Computed values

r²SCAN+rVV10 run on C15H13N3O2 (space group Pc, monoclinic) finished: average volume per atom = 9.6 A^3/atom
r²SCAN run on Ta3C2As (space group P63/mmc, hexagonal) finished: N(EF) including spin-orbit coupling = 0.44 per eV per atom
r²SCAN run on BaZnGaF7 (space group P21/c, monoclinic) finished: stiffness matrix element C44 = 33.1 GPa, stiffness matrix element C55 = 32.8 GPa, stiffness matrix element C66 = 20.0 GPa, stiffness matrix element C15 = 10.6 GPa, stiffness matrix element C25 = 7.0 GPa, stiffness matrix element C35 = 4.4 GPa
r²SCAN+rVV10 run on Rb3Np3SnS8 (space group R-3m) finished: energy offset ΔE to the next same-spin valence band = 0.00 eV
r²SCAN+U run on AgCuCr2O4 (space group P-6m2, hexagonal) finished: Ag 4d orbital occupancy per atom = 9.7, occupied Ag 4d band center relative to the valence band maximum = -4.11 eV, Cu 3d orbital occupancy per atom = 9.6, occupied Cu 3d band center relative to the valence band maximum = -1.53 eV, Cr 3d orbital occupancy per atom = 4.1, occupied Cr 3d band center relative to the valence band maximum = -2.94 eV
r²SCAN run on Sc4Se3S2 (space group C2/m, monoclinic) finished: bare intraband plasma frequency ħω_p = 3.17 eV, smallest principal value of unscreened ħω_p = 2.84 eV, lowest volume plasmon energy Ep = 1.56 eV, transparency bandwidth above the plasmon resonance = 0.00 eV, solar absorptance of an opaque sample = 64 %, luminous transmittance of a 10 nm thick film = 85 %
r²SCAN+rVV10 run on Sr6AuN (space group C2/m, monoclinic) finished: net spin moment with SOC = 0.39 μB per formula unit
r²SCAN run on LaCu2AlSn (space group P4/nmm, tetragonal) finished: average volume per atom = 20.0 A^3/atom
r²SCAN run on Cs2Mg3AcF12 (space group R-3m, rhombohedral) finished: N(EF) including spin-orbit coupling = 0.70 per eV per atom
r²SCAN run on Zr5In3 (space group Fmmm, orthorhombic) finished: zirconium 4d density of states at the Fermi energy per eV per zirconium atom = 1.05, indium 5s density of states at the Fermi energy per eV per indium atom = 0.016, indium 5p density of states at the Fermi energy per eV per indium atom = 0.28
r²SCAN run on HfCo2SiB (space group I4mm, tetragonal) finished: calculated energy gap including spin-orbit interaction = 0.00 eV
r²SCAN run on Y2NiRuZn (space group Imm2, orthorhombic) finished: bare plasma frequency ωpl = 3.48 eV, square root of the mean-square Fermi velocity = 3.68 ×10⁵ m/s, ρ·λ = 16.2 ×10⁻¹⁶ Ω m², lowest plasma frequency ωp = 3.12 eV, Drude plasma energy (maximum over directions) = 4.02 eV, resistivity scaling figure of merit ρλ for the best axis = 11.9 ×10⁻¹⁶ Ω m²
r²SCAN run on La4Pt2O (space group I4/mmm, tetragonal) finished: heat of formation = -1.57 eV per atom
r²SCAN run on Ta4FeCo (space group I422, tetragonal) finished: size of the spin moment per iron atom with spin-orbit interaction included = 1.75 Bohr magnetons, size of the spin moment per cobalt atom with spin-orbit interaction included = 0.74 Bohr magnetons
r²SCAN run on CsCl-type HfCo finished: average Hf Bader charge = 1.38 e, average Co Bader charge = -1.38 e
r²SCAN run on Sr2TaN3 (space group Cmcm, orthorhombic) finished: c-axis hole effective mass = 0.36 mₑ, hole effective mass along the b axis = 0.76 mₑ, a-axis hole mass mh,a = 12 mₑ